compound & symmetry & case & functional & remark & result \\
\hline
Pb3Sb2S4Te2 & R-3m & - & r2SCAN+rVV10 & without LO-TO splitting & highest phonon wavenumber at q = 0 (without LO–TO splitting) 241 cm-1 \\
MgZnS2 & Pna21 & - & r2SCAN+D4 & - & volume 20.9 Å³ per atom \\
Mg3Zn3HfO8 & C2/m & - & r2SCAN+D3(BJ) & - & low-frequency dielectric constant 16.5 \\
ordered CaSnAs0.5P0.5 & P4mm & - & optB88-vdW & - & volume 27.3 Å³ per atom \\
Al5As2Bi3 & R3m & using the Al5As2Sb3 cell parameters & r²SCAN & - & frequency of the lowest Γ-point optical mode (negative values denote imaginary frequencies) 27.60 cm-1 \\
ordered Mg0.25Cd0.75Te & P3m1 & ε_[1-100] = +1%, uniaxial & MACE-MPA-0 (machine-learned potential) & without LO-TO splitting & highest phonon wavenumber at q = 0 (without LO–TO splitting) 236 cm-1 \\
NdInOSe2 & P4/nmm & - & HSE & - & N(E) within ~0.2 eV of E_F 0.648 states/eV per atom; spin polarisation near the Fermi level 100 %; largest local spin magnetic moment μ_spin 2.916 Bohr magnetons \\
B2NP & P3m1 & +1.5% (11-20) biaxial strain & LC-ωPBE & - & calculated lowest direct bandgap 6.759 eV \\
ScLaPt2Al2 & P-3m1 & at a pressure of 4 GPa & r²SCAN & - & N(E) within ~0.2 eV of E_F 0.640 states/eV per atom \\
Na2AgAuSe2 & P-6m2 & - & HSE & - & volume 23.1 Å³ per atom \\
TiPtZn & Cmcm & - & GGA-PBEsol & - & intrinsic resistivity at 300 K 52.3 μΩ·cm \\
ordered W0.5Mo0.5Ru3 & P-6m2 & - & PET-MAD-S 1.6 (machine-learned potential) & - & Hill-averaged shear modulus G_H 119.2 GPa; Hill-averaged Young's modulus 309.6 GPa; C11 397.4 GPa; C12 184.8 GPa; C13 159.2 GPa; C33 514.7 GPa \\